{"formula": "rhombohedral FeLaO3", "case": "-1.5% biaxial strain in the (0001) plane", "xc": "PBE", "electron effective mass m* [m₀]": 1.38}
{"formula": "Ca3SnI8", "sg": "P3m1", "case": "+1% biaxial strain in the (0001) plane, other dimensions held", "xc": "rev-vdW-DF2", "electron effective mass m* [m₀]": 0.41}
{"formula": "CuPt-type In0.5Ga0.5P", "xc": "r2SCAN", "electron effective mass m* [m₀]": 0.11, "expt.": "In0.5Ga0.5P (partially ordered, R3m): electron mass = 0.08 m_e (film, from linear shift of interface free-electron to acceptor line in GaAs/In0.5Ga0.5P heterostructure, magneto-photoluminescence)"}
{"formula": "Sr2HfPbO6 (strontium hafnium lead oxide)", "sg": "P4/mmm, tetragonal", "xc": "PBEsol", "electron effective mass m* [m₀]": 0.20}
{"formula": "MgCd2Zn3O6", "sg": "Cm", "case": "+2.4% biaxial strain in the (100) plane", "xc": "LDA", "electron effective mass m* [m₀]": 0.11}
{"formula": "Cd3HgZn2Te6 (cadmium mercury zinc telluride)", "sg": "P3m1, trigonal", "case": "at 3 GPa", "xc": "PBEsol", "electron effective mass m* [m₀]": 0.05}
{"formula": "Tl3AsS3", "sg": "R3m", "xc": "LDA", "electron effective mass m* [m₀]": 0.30}
{"formula": "ScZnAlO4 (scandium zinc aluminum oxide)", "sg": "R3m, rhombohedral", "xc": "LDA", "electron effective mass m* [m₀]": 0.42}
{"formula": "ordered Ge0.5Si0.5O2", "sg": "C2221, orthorhombic", "case": "+1% uniaxial strain along [001]", "xc": "PBEsol", "electron effective mass m* [m₀]": 0.52}
{"formula": "TlAlF4 (thallium aluminum fluoride)", "sg": "I4/mcm, tetragonal", "xc": "PBEsol", "electron effective mass m* [m₀]": 0.54}
{"formula": "elpasolite (AlNaK2F6)", "case": "-2% biaxial strain in the (111) plane", "xc": "PBE+D3(BJ)", "electron effective mass m* [m₀]": 0.53}
{"formula": "AlNbO4", "sg": "P-4m2", "case": "at 10 GPa", "xc": "LDA", "remark": "doubtful", "electron effective mass m* [m₀]": 0.70}
{"formula": "Li2TaNbO6 (lithium tantalum niobium oxide)", "sg": "R3, rhombohedral", "xc": "GLLB-SC", "remark": "doubtful", "electron effective mass m* [m₀]": 1.56}
{"formula": "LaBiAl2O6 (lanthanum bismuth aluminum oxide)", "sg": "R32, rhombohedral", "xc": "PBEsol", "electron effective mass m* [m₀]": 0.32}
{"formula": "Cu3In2ScO6 (copper indium scandium oxide)", "sg": "P-3m1, trigonal", "xc": "PBEsol", "electron effective mass m* [m₀]": 0.50}
{"formula": "K2AgF3", "sg": "P-3m1", "xc": "PBEsol", "electron effective mass m* [m₀]": 0.67}
{"formula": "rhombohedral CsGeBr3", "case": "+1.5% shear strain between [0001] and [11-20]", "xc": "PBEsol", "remark": "doubtful: the result may have an error that comes from the set-up or the analysis", "electron effective mass m* [m₀]": 0.12}
{"formula": "HgZn5STe5", "sg": "Cm, monoclinic", "xc": "PBE", "electron effective mass m* [m₀]": 0.07}
{"formula": "NbCu3Se2S2", "sg": "Cmm2, orthorhombic", "case": "-0.5% biaxial strain in the (001) plane", "xc": "PBE", "remark": "doubtful", "electron effective mass m* [m₀]": 1.18}
{"formula": "ordered Sn0.5Ge0.5O", "sg": "P4/nmm, tetragonal", "xc": "rev-vdW-DF2", "electron effective mass m* [m₀]": 0.29}
{"formula": "ZrO2 (zirconium oxide)", "sg": "P42/nmc, tetragonal", "xc": "PBEsol", "electron effective mass m* [m₀]": 0.79}
{"formula": "LaYGa2O6 (lanthanum yttrium gallium oxide)", "sg": "Fm-3m, cubic", "xc": "PBEsol", "electron effective mass m* [m₀]": 0.52}
{"formula": "ZnPbSSe", "sg": "P3m1, trigonal", "case": "+1.5% uniaxial strain along [1-100]", "xc": "PBE+D3(BJ)", "remark": "doubtful: the gap is so narrow that the bands may be inverted", "electron effective mass m* [m₀]": 0.12}
{"formula": "ordered GeS0.25Se0.75", "sg": "Pm, monoclinic", "case": "+1% biaxial strain in the (001) plane", "xc": "GLLB-SC", "electron effective mass m* [m₀]": 0.28}